crystal	case	theory	remark	result
HBr on tetragonal MoSi₂(112) with Si termination	-	detailed balance with unit sticking on optB88-vdW//rev-vdW-DF2	the same calculation in rev-vdW-DF2 missed its lab check on binding energies	log10 of the desorption rate constant in s⁻¹ (200 °C) 11.0; log10 of the desorption rate constant in s⁻¹ (300 °C) 11.5; log10 of the desorption rate constant in s⁻¹ (400 °C) 11.9
cleavage of the B(OH)–O bond in gas-phase BO(OH)	-	r2SCAN-D4//ωB97X-D3(BJ)	not checked against measurements	bond dissociation energy at 0 K 7.86 eV
GaN(0001) with a 3:4 ratio of adsorbed F to top-layer Ga	surface Ga atom (bonded to 3 N and F; 1.8 Å below the surface's top heavy atom; one of 6 alike)	HSE06 ΔSCF on r2SCAN+rVV10 geometries	its lab check passed, but had no case like this; the slab has an unscreened polarization field; the slab's own field lowers the top's lines by roughly 0.2 eV against the substrate's	core-level Ga 2p3/2 binding-energy shift (relative to the substrate's own line) 0.47 eV
TiN(100) (clean surface)	reaction Ru(EtCp)(dmpd) → Ru(EtCp)* + dmpd* (Ru(EtCp)(dmpd) = (2,4-dimethylpentadienyl)(ethylcyclopentadienyl)ruthenium) at a full inhibitor layer of bis(dimethylamino)dimethylsilane (bound by SiMe2(NMe2)2 → SiC4H12N* + C2H6N*; 1.1 per nm²), less one molecule per cell,, 1.78 nm² supercell, gas pressure 10 Pa	transition-state theory on rev-vdW-DF2//r2SCAN+rVV10	not checked against measurements; from a constrained structure, not a true saddle; its electronic state is in doubt; with estimated vibrations	Arrhenius activation energy of the reaction from the adsorbed state (250 °C) 2.45 eV; log10 of the rate constant of the reaction from the adsorbed state in s⁻¹ (250 °C) -10.1
Nb₄AlC₃ MAX phase	after r2SCAN structural relaxation	LAK + Boltzmann transport with a constant relaxation time	the same calculation in r2SCAN missed its lab check on Hall coefficients for a constant mean free path; so anisotropic that a polycrystal's value can lie far from the mean	ordinary weak-field Hall coefficient at 295 K (negative if electron-like) (field along a) -8.06 ×10⁻¹⁰ m³/C; ordinary weak-field Hall coefficient at 295 K (negative if electron-like) (field along c) -3.50 ×10⁻¹⁰ m³/C; ordinary weak-field Hall coefficient at 295 K (negative if electron-like) (averaged over directions) -6.54 ×10⁻¹⁰ m³/C
unsupported 5-cation-layer (100) slab cleaved from ferroelectric o-ZrO₂ (Pca21)	bulk P ∥ c, clean slab	HSE06 on r2SCAN+rVV10 geometries	not checked against measurements; it may have no barrier to the lower form; only metastable	surface energy (mean of both faces) 1.36 J/m²; energy relative to the bulk monoclinic (P21/c) phase 500.2 meV per cation; magnitude of the difference between its faces' vacuum levels 0.01 eV
gas-phase reaction Ru(PhEt)(dmbd) → Ru(PhEt) + dmbd	PhEt: ethylbenzene, dmbd: 2,3-dimethylbutadiene	a collision-limit estimate on CCSD(T)//PBE0-D3(BJ)	not checked against measurements	log10 of an upper bound on the high-pressure rate constant in s⁻¹ (200 °C) -21.3; log10 of an upper bound on the high-pressure rate constant in s⁻¹ (300 °C) -14.0; log10 of an upper bound on the high-pressure rate constant in s⁻¹ (400 °C) -8.8
a-HfO₂/a-SiO₂ between TiN(001) electrodes with 1.7 extra O atoms per nm²	O atom (bonded to 1 Ti at 2.06 Å, 2 Hf at 2.14 to 2.21 Å and 1 La at 2.48 Å; bonded to the added La; 2.1 Å into the amorphous HfO2 from the electrode's outer plane) at La on Hf's site (2.9 Å into the amorphous HfO2 from the electrode's outer plane) in a stack	PBEsol ΔSCF on r2SCAN geometries	atoms' shifts narrowly missed their lab check; one small model of the interface; includes a wider rearrangement of the stack; the oxide's binding energies are probably too high	core-level O 1s binding energy (from the Fermi level, calibrated to one measured line) 530.75 eV
gaseous CoCl(CO)3⁺	cation of: tricarbonylchlorocobalt	ωB97M-V//ωB97X-D3(BJ)	a ground state's spin is unsure	ground-state spin multiplicity 4
a free-standing (001) film of 6 cation layers cut from β (C2/m) Ga2O3	indexed on a 12.2 × 3.0 × 5.8 Å cell, 2×1 cell, with 2 × (O replaced by NH) on each face per 37 Å² cell	r2SCAN on r2SCAN+rVV10 geometries	not checked against measurements; sensitive to the arrangement of H	magnitude of the difference between its faces' vacuum levels 0.00 eV
aqueous Ge-O scission with HF as the etching species (GeCl₂(OH)-OGeH₃ cluster for GeO₂)	3 additional explicit water molecules, 1 M etchant, associative mechanism	ωB97M-V/SMD//B3LYP-D4	this method missed its lab check; the vibrations don't confirm a saddle	Gibbs energy of the third transition state relative to the separated reactants (Ge-O breaks, 25 °C) 40.9 kJ/mol
diamond cubic Si	Ge in an interstitial position (Geᵢ), spin-polarized, total moment 0 μB at charge state 0 and 1 μB at charge state -1	HISS	this method missed its lab check	transition level above valence band (0/-1) 1.39 eV; transition level below conduction band (0/-1) 0.03 eV
extra Bi atom in organosilicate glass (SiCOH), CH₂ bridge fraction 25%	charge state q = +1, lowest-energy site per supercell, averaged over supercells	r2SCAN	this method missed its lab check; the glass is a bond-switching model	distance from Bi to its nearest atom 2.17 Å
OH-terminated amorphous SiO₂ (4.1 OH nm⁻²)	reaction OH* + benzotriazole → C6H4N3* + H2O, 1.45 nm² supercell	optB88-vdW//r2SCAN+rVV10	r2SCAN+rVV10 missed its lab check on barriers; one patch of a glass that a learned potential made; the slab has a lower form	activation barrier (from the adsorbed state) 1.41 eV; transition-state energy (relative to the separated reactants) -0.25 eV
the reaction Si3H8* + Cl* → SiH3SiH2SiH2* + HCl* on Ni/Si-terminated NiSi(010) (axes b < a < c)	-	optB88-vdW//rev-vdW-DF2	the same calculation in rev-vdW-DF2 missed its lab check; an adsorbate has partly split	activation barrier from the separately adsorbed reactants 1.33 eV
bare (0001) face of ruthenium	reaction [C2H5O]* + Hf(MeCp)2Me(OMe) → Me* + [C2H5O]Hf(MeCp)2(OMe) (Hf(MeCp)2Me(OMe) = methoxo(methyl)bis(methylcyclopentadienyl)hafnium) at a full inhibitor layer of ethanol (bound by EtOH → C2H5O* + ½ H2; 5.7 per nm²), 1.57 nm² supercell, gas pressure 10 Pa	transition-state theory on rev-vdW-DF2//r2SCAN+rVV10	not checked against measurements; an unconfirmed saddle; the separated products may be too high; with estimated vibrations	log10 of the net rate per site in s⁻¹, ignoring competing reactions (150 °C) -23.4; log10 of the net rate per site in s⁻¹, ignoring competing reactions (250 °C) -19.8; log10 of the net rate per site in s⁻¹, ignoring competing reactions (350 °C) -17.3